DFT results

| compound | symmetry | theory | states at Fermi level with spin-orbit coupling [per eV per atom] |
|---|---|---|---|
| tetragonal AuCuGe$_2$La | I$\bar{4}$m2 | DFT (r2SCAN) | 0.26 |
| Zr3Ir4Ge2Si2 | Immm | DFT (r2SCAN) | 0.53 |